Calculated properties

[GAM] θ-Al2O3 (C2/m), Mo substituting for Al (6-fold site), 1 in 12 (remark: doubtful: it includes the strain energy of another functional's geometry): substitution energy = 3.98 eV
[DFT-r2SCAN] Al5Ga3P4As4 (Cm): mean electron effective mass = 0.24 m_e
[DFT (LDA)] TiVO4(110) slab (I41md), slab thickness = 11.4 Å (remark: doubtful: it includes the strain energy of another functional's geometry): surface energy = 1.06 J/m2
[r2SCAN+D3(BJ)] Al6N3P2As (Pm), Te substituting for As, 1 in 4: substitution energy = 1.57 eV
[MS-PBEl] Sr2Pt3Al4Ge (P-4m2), Ga substituting for Ge, 1 in 4 (remark: doubtful: it includes the strain energy of another functional's geometry): substitution energy = -0.07 eV
[DFT-PBEsol] Pt4Cu3Al3 (P3m1), (11-20) surface, 4.2 Å film: work function = 4.90 eV
[DFT-PBEsol] CaTaNO2 (I4/mcm): elastic constant C13 = 104.4 GPa, elastic constant C33 = 522.8 GPa, elastic constant C44 = 116.8 GPa, Poisson's ratio (Hill average) = 0.235, longitudinal speed of sound in a polycrystal = 7.017 km/s, transverse speed of sound in a polycrystal = 4.128 km/s
[MACE-MPA-0+D3(BJ) (machine-learned potential)] BiSb5Te9 (P3m1), neutral Vac_Te center (site 1 of 9), relative to the pure elements, supercell of 45 atoms: formation energy = 1.40 eV
[vdW-DF3-opt1] SnSi5N8 (Pm), neutral Vac_Si center (site 2 of 5), simulation box of 28 atoms: computed widest gap near the Fermi level = 1.802 eV, computed gap between filled and empty levels = 1.802 eV
[DFT-PBEsol] BaPd2Ge (P63/mmc), neutral Vac_Pd center, relative to the pure elements, supercell of 32 atoms: formation energy = 0.95 eV
[DFT-r2SCAN] NiAuTe4 (P2/m), neutral Vac_Te center (4-fold site), relative to the pure elements, supercell of 24 atoms: formation energy = 0.61 eV
[PET-OMAD-S (machine-learned potential)] Rh3In(100) slab (Pmmn), slab thickness = 6.8 Å: surface energy = 1.57 J/m2